{"formula": "rubidium rhodium oxide Rb3RhO4", "sg": "I4/mmm", "xc": "HSE", "largest spin moment on one atom [μB]": 0.918}
{"formula": "Ti5Ni6Al", "sg": "Immm", "case": "on the lattice of Ti5Ru6Al", "xc": "HSE12", "density of states within about 0.4 eV of the Fermi level [states/eV per atom]": 0.428}